Relaxed structures from a DFT study of these cases:
- interstitial Ar in TiAlN2 (I41/amd); Ar takes a site of N and pushes that atom out
- a neutral Al vacancy in TiAlN2 (I41/amd); reconstructed, with one Ti atom moved from its own site to a site of Al
- Ar trapped at a vacancy of Al in TiAlN2 (I41/amd)
- a neutral N vacancy in TiAlN2 (I41/amd)
- Ar trapped at a vacancy of N in TiAlN2 (I41/amd)
- a neutral Ti vacancy in TiAlN2 (I41/amd); reconstructed, with one Al atom moved from its own site to a site of Ti
- Ar trapped at a vacancy of Ti in TiAlN2 (I41/amd)
- Ar migration by the interstitial mechanism in TiAlN2 (I41/amd); at rest Ar takes a site of N and pushes that atom out

They can include metastable forms, forms that only their symmetry keeps from distorting, and reference structures, such as a clean host or a free molecule. Many lattices were held, and may come from another functional. Learned potentials proposed many of the starting structures, and made any amorphous part.

A supercell (32 Al, 1 Ar, 64 N and 32 Ti atoms), relaxed in r2SCAN:
129
Lattice="-8.3154 -8.3154 0 8.3154 -8.3154 0 0 8.3154 8.3222" pbc="T T T"
Ti 0.001 -16.602 0.022
Ti 0.001 -12.471 0
Al -6.231 -10.392 0.001
Al 6.232 -10.391 0.001
Ti -4.158 -8.314 0.009
Ti 4.159 -8.314 0.009
Al -2.094 -6.233 0.025
Al 2.095 -6.233 0.025
N -2.065 -12.469 0.095
N 2.067 -12.469 0.094
Ti 0.001 -8.365 0.074
N -6.236 -8.312 0.101
N -2.073 -8.321 0.116
N 2.075 -8.321 0.116
N 6.238 -8.312 0.101
N -2.061 -4.155 0.12
N 2.062 -4.156 0.119
Ti 0 -4.142 0.331
Ti 0.001 -14.599 1.921
N -2.076 -10.394 1.974
Ti 0.001 -10.36 2.033
N 2.078 -10.394 1.974
N -6.231 -6.239 1.959
N -2.091 -6.238 1.987
N 2.093 -6.238 1.987
N 6.233 -6.238 1.959
N -2.084 -2.082 1.977
N 2.086 -2.082 1.977
N 0.001 -12.486 2.1
Ti -4.152 -10.383 2.082
Ti 4.153 -10.383 2.083
Al -6.231 -8.318 2.08
Al -2.094 -8.317 2.087
Al 2.095 -8.317 2.087
Ti -4.153 -6.247 2.064
Ti 0.001 -6.236 2.107
Ti 4.154 -6.247 2.064
Al -6.2 -4.167 2.061
Al -2.144 -4.153 2.101
Al 2.146 -4.154 2.101
Al 6.201 -4.167 2.061
Ti 0.001 -2.095 2.067
Al -2.083 -0.003 2.08
N 0.001 -0.044 2.124
N -4.155 -8.315 2.181
N 0.001 -8.314 2.205
N 4.156 -8.315 2.181
N -4.164 -4.158 2.173
N 4.165 -4.158 2.173
N 0.001 -4.166 2.288
Al 0 -12.302 3.905
N 0.001 1.657 3.866
Al -4.178 -8.299 4.146
N -2.08 -8.312 4.06
Al 0.001 -8.267 4.143
N 2.081 -8.313 4.06
Al 4.18 -8.3 4.146
Al -4.146 -4.173 4.13
N -2.092 -4.159 4.058
N 2.094 -4.159 4.058
Al 4.148 -4.173 4.13
N -6.215 -4.124 4.055
N 6.216 -4.124 4.055
Al 0.001 -0.175 4.133
N -2.11 -0.034 4.057
N 2.112 -0.034 4.057
Ti -2.079 -6.235 4.16
Ti 2.081 -6.235 4.16
Al 0.001 -4.151 4.194
Ti -6.198 -2.072 4.169
Ti -2.113 -2.087 4.156
Ti 2.115 -2.088 4.155
Ti 6.199 -2.071 4.168
Ti -2.008 2.091 4.214
Ti 2.01 2.092 4.214
N 0.001 -10.404 4.32
N -4.194 -6.243 4.257
N 0.001 -6.223 4.274
N 4.196 -6.243 4.257
N -4.155 -2.078 4.268
N 0.001 -2.106 4.269
N 4.157 -2.078 4.268
N 0.001 2.67 4.813
N 0.001 -8.204 6.119
N -4.084 -4.157 6.117
N 0.001 -4.154 6.142
N 4.085 -4.157 6.117
N 0.001 -0.057 6.14
N -4.153 -0.004 6.133
N 4.154 -0.003 6.133
Al 0.001 -6.212 6.225
Ti -5.981 -4.175 6.245
Ti -2.096 -4.161 6.242
Ti 2.098 -4.161 6.242
Ti 5.984 -4.174 6.247
Al 0.001 -2.097 6.247
Al -4.131 -2.036 6.244
Al 4.133 -2.036 6.244
Ti -6.188 0.038 6.242
Ti -2.109 -0.009 6.234
Ti 2.111 -0.009 6.234
Ti 6.19 0.038 6.242
Al -4.171 2.036 6.242
Al 4.173 2.036 6.242
Al 0 -10.024 6.259
N -2.102 -6.232 6.338
N 2.104 -6.232 6.338
N -6.252 -2.075 6.348
N -2.08 -2.075 6.343
N 2.082 -2.075 6.343
N 6.253 -2.075 6.348
Al 0.001 1.778 6.437
N -2.111 2.08 6.388
N 2.114 2.079 6.388
Ar 0 4.355 6.358
N 0.001 -6.224 8.159
N -4.155 -2.077 8.209
N 0.001 -2.087 8.213
N 4.157 -2.077 8.21
N -4.168 2.08 8.221
N 4.17 2.08 8.221
N 0.001 6.251 8.224
Ti -4.151 -4.155 8.296
Ti 4.153 -4.155 8.295
Al -2.092 -2.08 8.321
Al 2.093 -2.081 8.321
Al -6.209 2.083 8.307
N 0.001 2.088 8.273
Al 6.211 2.083 8.307

A supercell (32 Al, 1 Ar, 64 N and 32 Ti atoms), relaxed in r2SCAN:
129
Lattice="-8.3154 -8.3154 0 8.3154 -8.3154 0 0 8.3154 8.3222" pbc="T T T"
Al -6.233 -10.394 0
Al 6.234 -10.394 0
Ti -4.17 -8.317 0.008
Ti 4.171 -8.317 0.008
Al -2.095 -6.244 0.026
Al 2.097 -6.244 0.026
Ti 0.001 0.022 0.032
N -2.076 -12.468 0.075
N 2.078 -12.468 0.075
Ti 0.001 -8.409 0.118
N -6.245 -8.311 0.107
N -2.079 -8.331 0.122
N 2.081 -8.331 0.122
N 6.247 -8.311 0.107
N -2.062 -4.163 0.118
N 2.063 -4.163 0.117
Ti 0.001 -4.141 0.245
Ti 0 -14.527 1.911
N 0.001 -12.405 1.978
N -2.086 -10.385 1.969
N 2.087 -10.385 1.97
Ti 0 -10.309 1.983
N -6.232 -6.219 1.954
N -2.093 -6.242 1.986
N 2.094 -6.242 1.986
N 6.233 -6.219 1.954
Al -6.18 -4.148 2.04
Al 6.181 -4.148 2.04
N -2.072 -2.073 1.972
N 2.073 -2.073 1.972
Al -2.111 -8.315 2.09
Al 2.112 -8.315 2.09
Ti -4.156 -6.253 2.064
Ti 0.001 -6.251 2.112
Ti 4.157 -6.254 2.064
Al -2.125 -4.156 2.092
Al 2.127 -4.156 2.092
Ti -4.146 -2.06 2.087
Ti 0.001 -2.064 2.062
Ti 4.147 -2.06 2.087
Al -2.066 0.013 2.089
Al 2.067 0.014 2.089
N -4.168 -8.312 2.186
N 0.001 -8.293 2.228
N 4.169 -8.312 2.186
N -4.157 -4.156 2.167
N 0.001 -4.156 2.23
N 4.158 -4.156 2.167
N 0.001 0.031 2.207
Al -0.002 -12.197 3.778
N 0.001 2.633 3.815
N -2.087 -4.161 4.047
N 2.088 -4.161 4.046
Al -4.182 -8.293 4.149
N -2.089 -8.309 4.061
N 2.09 -8.309 4.062
Al 4.183 -8.293 4.149
Al -4.153 -4.174 4.126
Al 4.155 -4.174 4.126
N -6.206 -4.107 4.052
N 6.208 -4.106 4.052
N -2.098 -0.027 4.069
N 2.099 -0.026 4.069
Al 0.001 -8.28 4.156
Ti -2.079 -6.234 4.159
Ti 2.081 -6.234 4.159
Al 0.001 -4.149 4.164
Ti -6.18 -2.064 4.165
Ti -2.111 -2.086 4.153
Ti 2.113 -2.087 4.153
Ti 6.181 -2.062 4.164
Al 0.001 -0.169 4.186
Ti -1.999 2.081 4.197
Ti 2 2.083 4.198
N 0 -10.381 4.311
N -4.199 -6.229 4.257
N 0.001 -6.229 4.271
N 4.2 -6.229 4.257
N -4.151 -2.076 4.269
N 0.001 -2.114 4.261
N 4.153 -2.076 4.269
N 0.001 1.631 4.72
N 0.001 -8.232 6.127
N -4.093 -4.159 6.116
N 0.001 -4.162 6.122
N 4.095 -4.16 6.116
N -4.16 -0.006 6.132
N 4.162 -0.006 6.132
Ar 0 4.017 6.097
Al 0.001 -6.226 6.22
Ti -2.101 -4.165 6.224
Ti 2.103 -4.165 6.224
Al 0.001 -2.125 6.249
Al 4.139 -2.05 6.242
Al -4.137 -2.05 6.242
N 0.001 -0.202 6.248
Ti -6.195 0.028 6.244
Ti 6.196 0.028 6.243
Al -4.163 2.036 6.239
Al 4.165 2.036 6.239
Al 0.001 -10.08 6.262
N -2.102 -6.237 6.333
N 2.104 -6.237 6.333
Ti -5.996 -4.169 6.262
Ti 5.998 -4.169 6.263
N -6.27 -2.094 6.344
N -2.103 -2.097 6.345
N 2.105 -2.098 6.345
N 6.272 -2.094 6.344
Ti -2.129 -0.046 6.254
Ti 2.131 -0.047 6.255
N -2.092 2.064 6.388
N 2.093 2.063 6.388
Al 0.003 1.63 6.512
N 0.001 -6.227 8.158
N -4.172 -2.082 8.208
N 0.001 -2.113 8.211
N 4.173 -2.083 8.208
N -4.166 2.076 8.217
N 4.168 2.076 8.217
N 0.001 6.222 8.193
Al -2.104 -6.228 8.3
Al 2.105 -6.228 8.3
Ti -4.166 -4.161 8.292
Ti 4.169 -4.161 8.292
Ti 0 -4.137 8.275
Al -2.116 -2.091 8.319
Al 2.118 -2.092 8.32
N 0.001 2.079 8.296

A supercell (32 Al, 1 Ar, 64 N and 32 Ti atoms), relaxed in r2SCAN:
129
Lattice="-8.3154 -8.3154 0 8.3154 -8.3154 0 0 8.3154 8.3222" pbc="T T T"
Al -6.218 -10.381 0
Al 6.218 -10.381 0
Ti 0 -8.341 0.007
Al -2.084 -6.23 0.018
Al 2.084 -6.231 0.018
Ti -4.162 -4.158 0.004
Ti 4.161 -4.158 0.004
N -2.081 -12.472 0.106
N 2.081 -12.472 0.106
N -6.237 -8.317 0.113
N -2.069 -8.318 0.11
N 2.069 -8.318 0.11
N 6.237 -8.317 0.114
N -2.081 -4.153 0.123
N 2.081 -4.153 0.123
Ti 0 -4.122 0.069
Ti 0 -14.324 1.889
N -6.231 -6.264 1.946
N 6.231 -6.264 1.946
N -2.071 -10.407 1.974
N 2.071 -10.407 1.974
N -2.085 -6.23 1.985
N 2.085 -6.23 1.985
Ti 0 -2.361 2.026
N -2.07 -2.065 1.971
N 2.07 -2.065 1.971
Ar 0.002 -0.078 2.01
Ti 0 -10.411 2.067
Al -5.898 -8.308 2.069
Al -2.068 -8.32 2.084
Al 2.068 -8.32 2.084
Al 5.898 -8.308 2.069
Ti -4.124 -6.197 2.064
Ti 0 -6.236 2.113
Ti 4.124 -6.197 2.064
Al -2.128 -4.185 2.089
Al 2.128 -4.185 2.089
Al -6.208 -4.141 2.087
Al 6.208 -4.14 2.087
Ti -4.189 -2.119 2.089
Ti 4.189 -2.119 2.089
N 0 -12.428 2.198
N -4.059 -8.317 2.178
N 0 -8.322 2.182
N 4.059 -8.317 2.178
N 0 -4.258 2.231
N -4.163 -4.159 2.192
N 4.163 -4.159 2.192
N 0 1.481 3.714
N -2.125 -0.051 4.015
N 2.126 -0.051 4.014
N -2.082 -8.314 4.055
Al 0 -8.327 4.138
N 2.082 -8.315 4.055
N -2.091 -4.166 4.06
N 2.091 -4.166 4.06
N -6.22 -4.135 4.063
N 6.22 -4.135 4.063
Ti -2.13 -2.096 4.148
Ti 2.129 -2.095 4.148
Al 0 -12.318 4.209
Al -4.133 -8.301 4.178
Al 4.133 -8.301 4.178
Ti -2.077 -6.24 4.165
Ti 2.078 -6.24 4.165
Al -4.186 -4.183 4.174
Al 0 -4.186 4.189
Al 4.185 -4.182 4.174
Ti -6.206 -2.072 4.16
Ti 6.206 -2.072 4.16
Ti -1.987 2.071 4.174
Ti 1.987 2.071 4.174
N 0 -10.369 4.264
N -4.199 -6.245 4.255
N 0 -6.238 4.276
N 4.199 -6.245 4.255
N -4.166 -2.085 4.269
N 0 -2.097 4.253
N 4.165 -2.085 4.269
Al -0.003 -0.219 4.442
N 0 2.495 4.652
N 0 -8.311 6.048
N -4.163 -4.158 6.142
N 0 -4.157 6.132
N 4.163 -4.158 6.142
N -4.152 0 6.131
N 4.152 0 6.131
Al 0 -6.181 6.212
Ti -2.105 -4.163 6.244
Ti 2.105 -4.163 6.244
Al -4.16 -2.084 6.244
Al 4.16 -2.084 6.244
Ti -6.225 0.005 6.239
N 0 0.024 6.231
Ti 6.225 0.005 6.239
Al -4.137 2.088 6.236
Al 4.137 2.087 6.236
N 0 4.256 6.234
Al 0 6.21 6.239
N -2.095 -6.232 6.337
N 2.095 -6.232 6.337
Al 0 -2.156 6.28
N -6.221 -2.071 6.348
N -2.071 -2.082 6.343
N 2.07 -2.082 6.343
N 6.221 -2.071 6.348
Ti -2.1 0.009 6.257
Ti 2.099 0.009 6.256
Ti -2.087 4.169 6.26
Ti 2.087 4.169 6.261
N -2.09 2.092 6.378
Al 0 2.127 6.437
N 2.09 2.092 6.378
Ti 0 -8.325 8.006
N 0 -6.247 8.168
N -4.147 -2.072 8.214
N 0 -2.065 8.225
N 4.147 -2.072 8.214
N -4.155 2.074 8.216
N 4.155 2.074 8.216
N 0 6.27 8.212
Ti 0 -4.13 8.318
Al -2.092 -2.083 8.321
Al 2.091 -2.083 8.321
Ti -4.121 0.001 8.275
Ti 4.121 0.001 8.275
Al -6.204 2.071 8.298
N 0 2.065 8.297
Al 6.204 2.072 8.298

A supercell (31 Al, 1 Ar, 64 N and 32 Ti atoms), relaxed in r2SCAN:
128
Lattice="-8.3154 -8.3154 0 8.3154 -8.3154 0 0 8.3154 8.3222" pbc="T T T"
Ti -0.007 -12.473 0.009
Al 2.061 -10.392 0
Ti -0.008 -8.313 0.009
Ti 8.278 -8.341 0.01
Al -6.223 -6.228 0.005
Al -2.096 -6.235 0.008
Al 2.093 -6.244 0.005
Al 6.219 -6.236 0.008
Ti -0.038 -4.131 0.01
N -2.082 -12.474 0.098
N 2.076 -12.454 0.102
N -6.231 -8.31 0.087
N -2.082 -8.313 0.098
N 2.076 -8.331 0.101
N 6.232 -8.247 0.128
N -2.083 -4.224 0.129
N 2.084 -4.161 0.087
Ar 4.184 -10.397 1.889
N -2.11 -10.394 1.968
N 1.842 -10.39 2.028
N -6.248 -6.257 1.985
N -2.068 -6.27 1.997
N 2.068 -6.215 1.985
N 6.246 -6.202 1.997
Ti 0.066 -2.078 2.05
N 2.114 -2.078 1.972
Ti 0 -14.543 2.077
Ti -4.153 -10.394 2.07
Ti -0.066 -10.394 2.063
Al -6.243 -8.302 2.07
Al -2.076 -8.309 2.082
Al 2.121 -8.35 2.083
Ti -4.159 -6.294 2.088
Ti 0 -6.244 2.077
Ti 4.157 -6.179 2.089
Al 2.072 -4.17 2.071
Al 6.239 -4.163 2.083
Al -6.196 -4.124 2.084
Al -2.112 -4.14 2.109
N -1.818 -2.077 2.122
Al -2.112 -0.017 2.109
N -0.024 -12.483 2.18
N -4.161 -8.343 2.182
N -0.024 -8.304 2.18
N 4.16 -8.068 2.209
N -4.154 -4.407 2.21
N 0.023 -4.173 2.178
N 4.154 -4.13 2.182
N 0.023 0.016 2.178
N -2.079 -8.314 4.066
N 2.078 -8.315 4.065
N -6.238 -4.157 4.065
N -2.074 -4.17 4.078
N 2.075 -4.156 4.061
N 6.236 -4.157 4.066
Al -4.155 -4.128 4.139
Al -4.155 -0.029 4.139
N -2.075 0.013 4.078
N 2.075 0 4.06
Al -0.002 -12.47 4.157
N 0.013 -10.393 4.246
Al -4.157 -8.297 4.157
Al -0.002 -8.317 4.157
Ti -2.083 -6.244 4.167
Ti 2.081 -6.235 4.168
Ti 6.232 -6.228 4.167
Al -0.003 -4.161 4.155
Al 4.159 -4.175 4.157
Ti -6.216 -2.078 4.173
Ti -2.08 -2.078 4.195
Ti 2.08 -2.078 4.151
N 4.149 -2.078 4.219
Ti 6.226 -2.078 4.163
Al -0.003 0.004 4.155
Ti 2.081 2.079 4.169
N -4.159 -6.261 4.27
N -0.001 -6.241 4.264
N 4.157 -6.21 4.27
N -0.002 -2.078 4.255
N -0.001 2.084 4.264
N -4.155 -2.078 4.407
N 0.005 -8.319 6.144
N -0.003 -4.168 6.141
N 4.151 -4.174 6.127
Al 4.115 -2.078 6.095
N -0.003 0.012 6.141
N 4.151 0.018 6.126
N 0.005 4.163 6.145
Ti 2.088 -8.304 6.233
Ti -6.227 -4.167 6.233
N -4.162 -4.191 6.15
Ti 2.065 -4.157 6.232
Ti -2.082 -4.146 6.245
Al -8.288 -2.078 6.227
Al 0 -2.078 6.238
N 6.276 -2.078 6.236
N -4.162 0.035 6.15
Ti -2.082 -0.01 6.245
Ti 2.065 0.002 6.232
Al -4.152 2.086 6.249
Al 4.164 2.074 6.249
N -2.075 -6.241 6.341
Al -0.01 -6.241 6.252
N 2.071 -6.232 6.343
Ti 6.233 -4.125 6.275
N -6.243 -2.078 6.336
Al -4.163 -2.078 6.278
N 2.006 -2.078 6.291
Ti 6.233 -0.031 6.275
N -2.076 2.085 6.341
Al -0.01 2.085 6.252
N 2.071 2.076 6.343
N -2.063 -2.078 6.357
N 4.064 -2.077 7.887
N 0.007 -6.232 8.229
N -4.157 -2.078 8.213
N -0.018 -2.078 8.216
N -4.166 2.091 8.233
N 0.006 2.076 8.229
N 4.15 2.069 8.232
N 0.075 6.237 8.216
Ti -4.153 -4.132 8.316
Ti 4.187 -4.054 8.289
Al -6.23 -2.078 8.313
Al -2.071 -2.078 8.318
Ti 6.224 -2.077 8.294
Ti 4.187 -0.1 8.287
Ti -4.153 -0.024 8.316

A supercell (31 Al, 1 Ar, 64 N and 32 Ti atoms), relaxed in r2SCAN:
128
Lattice="-8.3154 -8.3154 0 8.3154 -8.3154 0 0 8.3154 8.3222" pbc="T T T"
Al 2.075 -14.552 0.001
Al -2.082 -14.467 0.006
Ti 0.012 -12.485 0.005
Al -2.082 -10.394 0.002
Ti 4.192 -8.35 0.004
Ti 8.274 -8.351 0.003
Ti -4.175 -8.302 0.006
Ti 0.011 -8.303 0.005
Al -2.082 -6.317 0.006
Al 2.075 -6.237 0.001
Ti 4.139 -4.17 0.006
Ti -4.126 -4.123 0.003
Ti -0.038 -4.122 0.003
Ar -2.078 -2.072 0.011
N -2.082 -12.475 0.107
N 2.063 -12.505 0.098
N -6.227 -8.283 0.097
N -2.082 -8.312 0.108
N 2.063 -8.283 0.097
N 6.233 -7.993 0.109
N -2.083 -4.473 0.108
N 2.089 -4.19 0.098
N -2.082 -10.394 1.93
N 2.075 -10.394 2.014
Ti 4.198 -10.394 1.997
N -2.082 -6.283 2.03
N -6.24 -6.237 1.995
N 2.076 -6.236 1.995
N 6.233 -6.188 2.031
Ti -0.047 -2.079 1.995
N 2.076 -2.079 2.014
Al 2.083 -12.466 2.076
Ti -4.152 -10.394 2.075
Ti -0.012 -10.394 2.075
Al -2.082 -8.297 2.082
Al 2.083 -8.322 2.076
Al 6.233 -8.315 2.076
Ti -4.163 -6.24 2.086
Ti -0.001 -6.24 2.086
Ti 4.152 -6.232 2.086
Al -2.083 -4.157 2.075
Al 2.068 -4.15 2.076
Al 6.233 -4.175 2.082
Al 2.068 -0.007 2.076
Ti -0.001 2.083 2.086
N 0.001 -12.474 2.182
N -4.165 -8.314 2.182
N 0.001 -8.314 2.182
N 4.162 -8.312 2.18
N -4.154 -4.16 2.18
N -0.011 -4.16 2.179
N 4.15 -4.158 2.182
N -0.011 0.003 2.179
N -2.083 -2.079 2.347
Ti -2.083 -10.394 4.047
N -2.082 -8.316 4.062
N 2.078 -8.314 4.06
N -6.237 -4.158 4.06
N -2.082 -4.176 4.089
N 2.073 -4.158 4.06
N 6.233 -4.157 4.062
N -2.082 0.019 4.089
N 2.073 0.001 4.06
N 0.016 -10.394 4.236
Al -0.012 -8.319 4.165
Ti -2.082 -6.226 4.16
Ti 2.075 -6.237 4.165
Al 4.163 -4.154 4.165
Al 8.304 -4.154 4.164
Al -4.157 -4.147 4.158
Al -0.007 -4.147 4.158
Ti -6.249 -2.078 4.173
Ti 2.086 -2.078 4.173
N 4.135 -2.079 4.237
Al -4.157 -0.01 4.158
Al -0.008 -0.011 4.158
Al 4.164 -0.003 4.165
Ti -2.082 2.069 4.161
Ti 2.076 2.079 4.165
N -4.161 -6.238 4.265
N -0.002 -6.238 4.264
N 4.154 -6.234 4.265
N -4.161 -2.079 4.263
Ti -2.082 -2.079 4.286
N -0.003 -2.079 4.263
N -0.003 2.081 4.264
N 6.235 -2.08 5.991
N -0.001 -8.321 6.143
N -4.162 -4.162 6.144
N -0.002 -4.162 6.144
N 4.152 -4.151 6.144
N -4.162 0.005 6.144
N -0.002 0.004 6.144
N 4.152 -0.006 6.144
N -0.001 4.164 6.143
Ti 2.08 -8.315 6.232
Al -0.007 -6.242 6.25
Ti -6.235 -4.157 6.232
Ti 2.071 -4.158 6.233
Ti -2.082 -4.15 6.244
Al -4.178 -2.079 6.245
Al 0.014 -2.079 6.245
Ti -2.082 -0.007 6.245
Ti 2.072 0 6.232
Al -4.157 2.084 6.25
Al -0.007 2.084 6.25
N -2.082 -6.232 6.312
N 2.075 -6.236 6.33
N -6.191 -2.079 6.295
N 2.027 -2.079 6.296
Al 4.16 -2.079 6.252
Ti 6.233 -0.036 6.313
N -2.082 2.075 6.313
N 2.075 2.079 6.33
Al 4.159 2.073 6.25
Ti -2.082 4.194 6.311
Al -0.009 6.236 6.251
N -2.082 -2.079 6.398
N 0.029 -6.223 8.227
N -4.165 -2.079 8.219
N 0.001 -2.079 8.218
N 3.839 -2.08 8.212
N -4.193 2.066 8.227
N 0.029 2.066 8.227
N 4.122 2.093 8.227
N 0.316 6.236 8.21
Al -6.157 -2.078 8.316
Al 1.995 -2.078 8.316

A supercell (31 Al, 1 Ar, 64 N and 32 Ti atoms), relaxed in r2SCAN:
128
Lattice="-8.3154 -8.3154 0 8.3154 -8.3154 0 0 8.3154 8.3222" pbc="T T T"
Ti -0.061 -12.477 0.016
Al -6.226 -10.388 -0.001
Al 2.096 -10.424 -0.001
Ti 0.002 -8.312 0.001
Ti 4.179 -8.237 0
Al -6.201 -6.202 0.001
Al -2.108 -6.22 0.002
Ti 4.154 -4.161 0.002
Ti 0.074 -4.136 0.009
Ti -2.087 -2.085 0
Ti -0.013 -0.013 0.003
N -2.111 -12.472 0.104
N 1.824 -12.465 0.095
N -6.244 -8.338 0.097
N -2.066 -8.341 0.1
N 2.063 -8.278 0.097
N 6.234 -8.232 0.113
N -1.812 -4.236 0.107
N 2.119 -4.166 0.107
N -2.081 -10.394 1.981
N 2.078 -10.397 1.987
N -6.234 -6.228 1.978
N -2.076 -6.244 1.992
N 2.083 -6.236 1.99
N 6.235 -6.224 1.993
N 2.084 -2.076 1.99
Ti 0.001 -14.546 2.073
Al -2.067 -12.474 2.083
Al 2.102 -12.465 2.055
Ti -0.013 -10.396 2.071
Al -6.233 -8.317 2.071
Al -2.082 -8.309 2.076
Al 2.085 -8.323 2.071
Al 6.236 -8.291 2.092
Ti -4.157 -6.211 2.112
Ti 0.007 -6.237 2.076
Ti 4.156 -6.215 2.077
Al -2.093 -4.181 2.067
Al 2.066 -4.152 2.082
Ti -4.129 -2.105 2.06
N -2.075 -2.083 2.064
Ti -0.022 -2.077 2.053
Ti 4.169 -2.095 2.078
N -0.022 -12.471 2.185
N -4.158 -8.304 2.171
N 0.002 -8.315 2.179
N 4.167 -8.327 2.17
N 0.019 -4.157 2.183
N 4.159 -4.155 2.169
N -0.005 0.005 2.177
N -4.149 -4.163 2.389
N 2.058 -4.156 4.047
N -2.072 -8.308 4.058
N 2.078 -8.319 4.056
N -6.275 -4.156 4.072
N -2.035 -4.166 4.08
Al 4.164 -4.158 4.075
N 6.255 -4.159 4.052
N -2.072 0.007 4.065
N 2.071 0.007 4.055
Al -4.155 -8.313 4.16
Al 0.001 -8.313 4.159
N 4.159 -6.278 4.243
Ti -6.24 -6.228 4.159
Ti -2.073 -6.232 4.161
Ti 2.086 -6.238 4.17
Al -4.157 -4.152 4.227
Al 0.003 -4.154 4.158
Al 8.31 -4.157 4.16
Ti -6.235 -2.084 4.16
Ti -2.075 -2.084 4.161
Ti 2.083 -2.074 4.166
Ti 6.231 -2.075 4.165
N 4.149 -2.03 4.235
Al -4.157 -0.002 4.159
Al 0.001 0.002 4.16
Ti -2.083 2.082 4.168
N 0.007 -10.387 4.255
N -4.157 -6.255 4.27
N 0.007 -6.244 4.266
N -4.16 -2.061 4.266
N 0.007 -2.071 4.263
N -0.004 2.079 4.265
N 4.152 -4.148 5.902
N 0.004 -8.32 6.145
N -4.156 -4.156 6.144
N 0.013 -4.158 6.149
N -4.157 -0.02 6.136
N 0 0.003 6.142
N 4.157 0.018 6.139
Ti -6.216 -4.16 6.231
Ti 2.118 -4.157 6.202
Ti -2.095 -4.146 6.231
Al -8.293 -2.083 6.23
Al -4.159 -2.069 6.236
Al 0.008 -2.086 6.247
Ti -6.233 0.002 6.241
Ti -2.078 -0.013 6.245
Ti 2.074 0.008 6.239
Al 4.163 2.069 6.237
N -0.014 4.167 6.15
N -2.077 -6.231 6.33
Al 0 -6.229 6.251
N 2.094 -6.234 6.346
Ti 6.196 -4.129 6.255
N -6.225 -2.08 6.327
N -2.078 -2.081 6.339
N 2.074 -2.075 6.331
Al 4.134 -2.082 6.252
N 6.228 -2.074 6.257
Ti 6.239 -0.02 6.261
Al -4.15 2.091 6.265
N -2.088 2.079 6.337
Al -0.01 2.091 6.251
N 2.079 2.084 6.331
N -0.021 -6.244 8.223
N -4.156 -2.114 8.212
N -0.024 -2.066 8.221
N 4.078 -1.812 8.224
N -4.15 1.823 8.241
N 0.034 2.063 8.223
N 4.149 2.121 8.209
N 0.079 6.234 8.206
Al -2.071 -6.224 8.318
Ar 4.167 -4.15 8.291
Al -2.072 -2.074 8.32
Ti -4.16 -0.066 8.312
Al 2.071 2.073 8.32
